* AuCu5Ga2 [I4/mmm], Fe substituting for Cu (next to 8 Cu and 4 Ga), 1 in 20: DFT-r2SCAN lattice constant a 5.319 Å, lattice constant c 7.405 Å, mean distance from the doped site to its 12 nearest neighbours 2.649 Å, change in volume per atom 0.162 %
* monoclinic Zn₁₀Au₃PdMg₂ [Cm, No. 8]: DFT-r2SCAN volume 16 Å³ per atom
* hexagonal Ga₃Ru₂Mg₃ [P6̄2m, No. 189], neutral Ru vacancy defect (Vac_Ru), 24-site supercell, all Δμ = 0 relative to the elemental phases: SCAN (remark: doubtful: it includes the strain energy of another functional's geometry) formation energy 0.9 eV
* tetragonal Rb₂TeBr₄I₂ [I4/m, No. 87]: PET-MAD-S 1.6+D3(BJ) (machine-learned potential) elastic constant C44 5.25 GPa, Poisson's ratio (Hill average) 0.338, longitudinal speed of sound in a polycrystal 2.133 km/s, transverse speed of sound in a polycrystal 1.055 km/s, elastic Debye temperature 105.7 K
* Ba2InO3Br [P4/nmm], (100) surface, 10.6 Å film: N12-SX calculated smallest direct gap 2.714 eV
* tetragonal In₆Pt [P4/mmm, No. 123], neutral Pt vacancy defect (Vac_Pt), 28-atom simulation cell: DFT-HSE06 density of states within about 0.4 eV of the Fermi level 0.413 states/eV per atom
* cubic Tl₃Ca (111) [Pm3̄m, No. 221], d_slab = 5.5 Å: DFT-r2SCAN (remark: doubtful) density of states within about 0.2 eV of the Fermi level 0.459 states/eV per atom
* RuCo2CuAl4 [P4/mmm], Au substituting for Co (site 1 of 2), 1 in 8: DFT-HSE06 density of states within about 0.4 eV of the Fermi level 0.214 states/eV per atom